First-principles data

Formula  Space group  Case  Functional  Remark  Result
interstitial O in amorphous In-Ga oxide (In:Ga = 1:1)  -  at a site where it rests at charge 0 as a peroxide ion, with O bonded to Ga at 1.96 Å, Ga at 2.01 Å, and O bonded to Ga at 1.89 Å, Fermi level at the conduction band minimum, against ½O2  HSE06  a learned potential made the glass; not checked against measurements, and a related check on crystals missed; a single hole may be bound too weakly; one site in one model  formation energy at charge -1 0.48 eV
the gas-phase ligand exchange CoCp2 + AlH3 → CoHCp + AlH2Cp  -  -  PBE0-D3(BJ)//ωB97X-D3(BJ)  not checked against measurements; one step's saddle wasn't found in DFT  transition-state enthalpy at 298 K (relative to the separated reactants, doublet path, step 1 of 2) 18.5 kJ/mol
sinoite (disilicon dinitride oxide)  -  N_O-V_O pair, charge +2, spin 1/2, about Cs symmetry, nucleus: Si with 4 N at 1.68 to 1.75 Å, 1.68 Å from the atom with the most spin, mean of 2 alike  DD-PBE0 on HSE06 geometries  -  net spin within the atom's Voronoi cell 0.001 electrons
clean Mo(110) surface  -  Si atom (in Cl3Si; bonded to 3 Cl, and to 2 Mo of the surface) of the adsorbed product of the step SiCl4 → SiCl3* + Cl*, adsorbate coverage of 0.89 per nm²  r2SCAN on r2SCAN+rVV10 geometries  the product may have lower forms  Bader atomic charge q(Si) in the electronic ground state 1.46 e; q_Bader(Si) with the core hole (hole charge included) 0.75 e; adsorbate Bader electron gain in the core-hole state (overstates charge transfer) 1.11
CoSi2 (cobalt disilicide)  Fm-3m  V_Si  PBEsol + defect scattering theory  not checked against measurements  residual resistivity increase per at.% of defects, dilute limit 19.3 μΩ cm per at.%
Al(CH3)3Cl* + Ti(CH3)Cl2* -> Ti(CH3)2Cl2* + Al(CH3)2Cl* on γ-TiAl(110) with Al termination  -  -  harmonic transition-state theory on r2SCAN+rVV10//rev-vdW-DF2  the same calculation in rev-vdW-DF2 missed its lab check on barriers; the energy of spin polarization is rev-vdW-DF2's; the saddle is only one stage's, and another may be higher; DFT didn't follow the whole path; the slab's lower magnetic state isn't used  log10 of the forward rate constant in s⁻¹ at 200 °C, per site at unit coverages 10.2; log10 of the forward rate constant in s⁻¹ at 300 °C, per site at unit coverages 10.6; log10 of the forward rate constant in s⁻¹ at 400 °C, per site at unit coverages 10.9
clean W(110) surface  -  reaction HfCl4 → HfCl3* + Cl* at a full inhibitor layer of diethyl sulfide (bound by Et2S → C2H5S* + C2H5*; 2.7 per nm²), 1.48 nm² supercell  r2SCAN+rVV10  not checked against measurements; the top may be a constrained point on the way into the layer  transition-state level, with the zero of energy at the separated reactants 0.13 eV; transition-state energy difference between the inhibited and uninhibited surfaces (inhibited − uninhibited, each at its best site) 3.15 eV
Al(CH3CH(CH2)CH3)F(ads) on IrAl(110) (Al/Ir-terminated)  -  -  rev-vdW-DF2  -  q_ads (Bader) 0.47 e; work function change upon adsorption at one adsorbate per 1.02 nm² -0.22 eV; highest-frequency harmonic mode of the adsorbate 3000 cm⁻¹
O vacancy near the amorphous Al2O3/amorphous In3GaZn2O8 interface  -  within a-Al2O3, 4.2 Å beyond interface 2, first shell of 3 Al  HSE06  one site in one model; one charge is only metastable; this method missed its lab check  (+1/0) charge transition level above the VBM of amorphous In3GaZn2O8 3.26 eV; depth of the (+1/0) defect level below the conduction band edge of amorphous In3GaZn2O8 -1.00 eV; (+1/0) charge transition level above the VBM of amorphous Al2O3 3.56 eV; depth of the (+1/0) defect level below the conduction band edge of amorphous Al2O3 1.88 eV
non-crystalline In–Ga–Zn oxide with [In]:[Ga]:[Zn] = 2:1:1  -  O atom (bonded to 2 In and 2 Zn; 3.06 Å from the defect) at interstitial H (charge -1; as H on metal; nearest metals Ga at 1.6 Å, Zn at 2.4 Å, In at 2.7 Å, In at 3.3 Å and In at 3.3 Å)  HSE06 on r2SCAN geometries  such values missed their lab check; a learned potential made the glass; usually not the lowest form at this charge  nuclear quadrupole coupling constant C_Q of ¹⁷O 2.64 MHz
As_Al in Al3Ta(110) (Al termination, depth 1.1 Å)  -  -  rev-vdW-DF2  -  Δz of As from the topmost clean-surface atoms (positive outward) -0.93 Å; distance of As from the ideal lattice position 0.12 Å; shortest d(As–Ta) 2.66 Å; shortest d(As–Al) 2.77 Å; net Bader charge of As -1.25 e; maximum host-atom displacement Δr_max 0.08 Å
antipolar orthorhombic Pbca Hf0.5Zr0.5O2 with a cerium cation fraction of 9.38%  -  cell and ions relaxed to zero stress, single Zr15Hf14Ce3O64 SQS cell  r2SCAN+rVV10  -  minimum pseudocubic lattice parameter 5.057 Å; median of the three pseudocubic lattice parameters 5.110 Å; max(a_pc, b_pc, c_pc) 5.265 Å
Sb in place of one Si atom 4.4 Å below the Co/Si-terminated CoSi(100) surface  -  -  RPBE on rescaled rev-vdW-DF2 geometries  the same calculation in rev-vdW-DF2 missed its lab check on pure metals; the clean slab may be magnetic  substitutional incorporation energy (Sb source: gaseous SbH3 minus 3/2 H2, Si sink: crystalline Si) 1.67 eV
non-crystalline In–Ga–Zn oxide with [In]:[Ga]:[Zn] = 3:1:1  -  O atom (bonded to 4 In at 2.18 to 2.29 Å), quenched, defect-free, sample ID 1  r2SCAN  such values missed their lab check; a learned potential made the glass; the sign means little, as η is near 1  nuclear quadrupole coupling constant C_Q of ¹⁷O -2.41 MHz; quadrupole asymmetry parameter η 0.98
Y (yttrium)  P6_3/mmc  extrinsic stacking fault (ESF) on (0001)  PBEsol on r2SCAN geometries  not checked against measurements  fault energy per unit area 102 mJ/m²
SiMe3(OEt) adsorbed on dried amorphous SiO2, with strained, exposed Si and 1.4 free OH per nm²  -  molecular adsorption, coverage 0.69 nm⁻²  r2SCAN+rVV10  one small patch, and a learned potential made the glass; the surface is metastable, as it has a lower form  deformation energy of the surface 1.14 eV; adsorbate deformation energy 0.29 eV; interaction term of the adsorption energy, with adsorbate and surface in their deformed geometries -3.01 eV; nonlocal correlation contribution to the adsorption energy (dispersion) -0.48 eV
the reaction CHCHCHCO* + O* → CCHCHCO* + OH* on Ru(0001)  -  -  harmonic transition-state theory on rev-vdW-DF2  this method missed its lab check on barriers  log10 of the forward rate constant in s⁻¹ at 200 °C, per site at unit coverages -1.4; log10 of the forward rate constant in s⁻¹ at 300 °C, per site at unit coverages 1.2; log10 of the forward rate constant in s⁻¹ at 400 °C, per site at unit coverages 3.1; log10 k_b (s⁻¹ per site, unit coverages) at 300 °C 4.0
the aqueous cleavage of the Si-N bond of Si(CH3)3-NHSiH3 (a cluster model of SiCN) by water (helped by H3PO4)  -  3 further explicit waters, etchant at 1 mol/L, direct path with no adduct  ωB97M-V/SMD//B3LYP-D4  this method missed its lab check; ωB97M-V's Si-N barriers are far below those from measured etch rates  Gibbs free energy of activation ΔG‡ at 25 °C for the greatest climb from the reactants or any previously reached minimum 47.9 kJ/mol; decadic logarithm of the Eyring–Polanyi rate per bond in s⁻¹ at 25 °C with etchant at 1 mol dm⁻³ 4.4; base-10 logarithm of the second-order rate constant per bond in L/(mol·s) from the Eyring equation at 25 °C and infinite dilution 4.4
a-In-Ga-O (cation ratio In:Ga = 1:5)  -  O atom (bonded to 3 Ga at 1.89 to 1.91 Å) (the lower in coupling of 2 such), quenched, defect-free, sample ID 1  r2SCAN  such values missed their lab check; a learned potential made the glass  nuclear quadrupole coupling constant C_Q of ¹⁷O 4.49 MHz; quadrupole asymmetry parameter η 0.61
second transition state in the aqueous cleavage of the P-F bond of [PH(O)2-F]⁻ by acid hydrolysis with H3O⁺  -  3 further explicit waters, etchant at 1 mol/L, associative path; at this point: H transfer  B3LYP-D4/C-PCM  -  P–F_LG distance (LG: leaving group) 1.791 Å; imag. freq. (abs. value) 138 cm⁻¹
aqueous [RuO(O2)(OH)2(H2O)]  -  trigonal bipyramidal, triplet, ligand bound by 1 O; ligand, in any protonation state: peroxide  ωB97M-V/SMD//B3LYP-D4 with 12 explicit outer waters  a ligand is largely a radical, so the oxidation state is only formal  combined IAO charge of all outer-sphere H2O molecules 0.26 e
α-SnO  P4/nmm  interstitial Al  DD-RSH-CAM  a lower state may be missing; a further charge may be stable; this method missed its lab check  most positive stable charge state 1 e; lower end of the stable charge-state range 0.00 e
Pt2Si (diplatinum silicide)  I4/mmm  brittle cleavage parallel to the (100) crystallographic plane, cleaved between atomic layers 1.97 Å apart, each surface terminated by both Pt and Si  r2SCAN  not checked against measurements  work of cleavage into two relaxed (1×1) surfaces 3.37 J/m^2; unrelaxed work of separation (both surfaces combined) 3.60 J/m^2; peak tensile stress in unrelaxed cleavage 29.6 GPa; crack opening at the maximum of the traction–separation curve 0.45 Å; rigid decohesion energy per bond crossing the cleavage plane 0.66 eV
AlCl3 adsorbed on aminated monoclinic HfO2(001), with 3.8 bridging NH2 and 3.8 bridging OH per nm²  -  molecular adsorption, coverage 0.95 nm⁻²  RPA@PBEsol//r2SCAN+rVV10  not checked against measurements; counts from the monomer, though the vapour can be largely dimers; the surface is metastable, as it has a lower form  E_ads (negative for stable adsorption) -2.31 eV